First-principles data

Au2 In2 O3 S3 [C2] by DFT (r2SCAN) → mean electron mass 0.51 electron masses
La4Y2O9 [C2/m], at 5 GPa by DFT (r2SCAN) → mean electron mass 1.17 electron masses
Bi1 O4 P1 Ta2 Te4 [Cm] by PW91 (remark: doubtful: the gap is so narrow that the bands may be inverted) → mean electron mass 0.27 electron masses
C5 Pb1 Si4 [I-4m2] by BLYP → mean electron mass 0.35 electron masses
ZrHfO4 [Pmmn], on the lattice of ZrTiO4 by DFT (r2SCAN) → mean electron mass 1.06 electron masses
Bi1 Fe1 O6 Pb1 Ti1 [Imm2], -0.5% biaxial strain in the (100) plane by DFT (r2SCAN) → mean electron mass 1.59 electron masses
ordered GaTe₀.₅Se₀.₅ [Cm] by DFT-LDA → mean electron mass 0.08 electron masses
Zr3Si3N8 [R3], -1.2% biaxial strain in the (0001) plane by DFT (PBEsol) → mean electron mass 1.11 electron masses
Cd2 F8 K1 Sc1 [Cm], on the lattice of KScZn2F8 by DFT (PBE) → mean electron mass 0.67 electron masses
Hf1 O5 W1 [I4mm] by DFT (PBE) → mean electron mass 0.46 electron masses
Cd1 Pb1 S1 Se1 [Pmm2] by DFT-LDA → mean electron mass 0.31 electron masses
As2 Cu3 K3 [R-3m], -3% biaxial strain in the (0001) plane by GLLB-SC → mean electron mass 0.41 electron masses
3R-MoS₂, -1% biaxial strain in the (0001) plane by DFT (r2SCAN) → mean electron mass 0.57 electron masses [measured: MoS2 (P63/mmc): electron mass 0.85 m_e (approximate, electron-doped surface layer, density of order 1e13 cm-2, ARPES)]
Ba3 Si2 [P4₃2₁2] by DFT (PBEsol) (remark: doubtful) → mean electron mass 1.09 electron masses
C1 Si1 [P-6m2], +2.4% biaxial strain in the (0001) plane by DFT-LDA → mean electron mass 0.31 electron masses [measured: unstrained C1 Si1 (phase not stated): electron mass 0.6 m_e]
alpha-Si₃N₄ by PBE+D3 → mean electron mass 0.70 electron masses [measured: Si3N4 (amorphous): electron mass 0.5 m_e (film, approximate value)]
ordered CuIn₀.₅Ga₀.₅O₂ [P2/m] by DFT (r2SCAN) → mean electron mass 0.48 electron masses
Ag1 I3 K1 Na1 [Pmm2] by DFT (PBEsol) → mean electron mass 0.27 electron masses
O9 Pb3 Ti2 Zr1 [Pmm2], +1.5% biaxial strain in the (100) plane by DFT-LDA (remark: doubtful) → mean electron mass 1.06 electron masses
AlScGa6N8 [C2/m] by DFT (PBEsol) → mean electron mass 0.22 electron masses
ordered In₁.₅Ga₀.₅O₃ [R3] by DFT (PBE) → mean electron mass 0.15 electron masses
ScPb2NbO6 [Amm2] by BLYP (remark: doubtful) → mean electron mass 1.07 electron masses
Cs₂AgSbCl₆ double perovskite, +1% biaxial strain in the (110) plane by DFT (PBEsol) (remark: doubtful) → mean electron mass 0.35 electron masses
ordered Mo₀.₅W₀.₅Se₂ [P-3m1], +1.2% uniaxial strain along [11-20] by PBE+D3(BJ) (remark: doubtful) → mean electron mass 0.54 electron masses